Q: What does DFT-r2SCAN give for Ba2CaWO6 (R-3)?
A: The E_f is -3.07 eV atom⁻¹.

Task: estimate the DFT-r2SCAN result for the Li-Mg-Pb compound Li2MgPb3 (P-3m1).
Answer: transparency bandwidth above the lowest plasmon energy 0.00 eV, hyperbolic window width ΔE 0.00 eV, C* 7, perceptual lightness L* 97, redness (a*) -2 and colour coordinate b* 7